Simulation summary

| crystal | system | method | remark | result |
|---|---|---|---|---|
| H-covered Ge(111) with one adatom bound to each topmost Ge | etch step (*Ge)GeH2(OH) + HCl(g) → *GeH + GeH2Cl(OH)(g) (HCl breaking the last Ge-Ge back bond), periodic slab with a lateral area of 1.25 nm² | transition-state theory on HSE06-D3(BJ)//r²SCAN+rVV10 with a CCSD(T) cluster correction | r2SCAN+rVV10 missed its lab check on barriers | decadic logarithm of the barrier-crossing frequency per vacant site in s⁻¹ from the gas at 1 Torr and 25 °C -23.1; decadic logarithm of the barrier-crossing frequency per vacant site in s⁻¹ from the gas at 1 Torr and 250 °C -12.1; decadic logarithm of the barrier-crossing frequency per vacant site in s⁻¹ from the gas at 1 Torr and 600 °C -6.1; log10 of the rate constant in s⁻¹ for passage from the adsorbed state through the TS at 25 °C -19.0; log10 of the rate constant in s⁻¹ for passage from the adsorbed state through the TS at 250 °C -5.7; log10 of the rate constant in s⁻¹ for passage from the adsorbed state through the TS at 600 °C 1.4 |
| α-cristobalite SiO2(101) with 4.9 F per nm² | ligand transfer F* + TiBr4 → Br* + TiFBr3, which hands Br to a top Si atom (originally bonded to 3 O and 1 F), 1.63 nm² cell | transition-state theory on RPBE//r²SCAN+rVV10 | r2SCAN+rVV10 missed its lab check on barriers | common logarithm of the reaction frequency per free site in s⁻¹ at 150 °C, gas supplied at 1 Torr -23.3; common logarithm of the reaction frequency per free site in s⁻¹ at 250 °C, gas supplied at 1 Torr -18.8; common logarithm of the reaction frequency per free site in s⁻¹ at 350 °C, gas supplied at 1 Torr -15.8 |
| H-covered Si(001)-(2×1) with rebonded SB step edges, apart from the reacting sites | reaction SbH3(g) → SbH2* + H* (dissociative adsorption) at the two atoms of the upper terrace's last dimer (bare Si and bare Si), 4.73 nm² slab cell | transition-state theory on HSE06-D3(BJ)//r²SCAN+rVV10 with a ωB97M-V cluster correction | r2SCAN+rVV10 missed its lab check on barriers; a barrierless path may exist; a lower path may exist | log10 of the number of barrier crossings per second per free site from the gas at 1 Torr, 400 °C 3.4; log10 of the number of barrier crossings per second per free site from the gas at 1 Torr, 600 °C 3.2; log10 of the number of barrier crossings per second per free site from the gas at 1 Torr, 800 °C 3.2; log10 of the number of barrier crossings per second per free site from the gas at 1 Torr, 1000 °C 3.2; common logarithm of the rate constant in s⁻¹ for the adsorbed reactant to cross the barrier at 400 °C 11.3; common logarithm of the rate constant in s⁻¹ for the adsorbed reactant to cross the barrier at 600 °C 11.6 |